Calculated properties

According to r2SCAN meta-GGA, orthorhombic Sn$_3$NiSc (space group No. 65) has a permittivity at 633 nm (ε1) of -0.19 and a permittivity at 633 nm (ε2) of 26.
At the r2SCAN meta-GGA level, Ni3Rh3Ir2 (space group C2/m) shows a volume of 12.8 Å³ per atom.